First-principles data

With DFT-r2SCAN, we obtain for hexagonal Fe1 Mn4 Sb4 (space group P63/mmc) a magnetization M of 1.88 μ_B/atom.
With DFT-r2SCAN, we obtain for orthorhombic Lu1 Zn3 (space group Cmcm) a compression modulus of 86 GPa.
Calculations on Sc3PS3 (space group Pmmm) with r2SCAN+rVV10 yield a magnetization M of 0.00 μ_B/atom.
With DFT-r2SCAN, we obtain for hexagonal F6 Li1 Rb2 Sc1 (space group P63mc) an atomic volume of 14.9 Å³ per atom.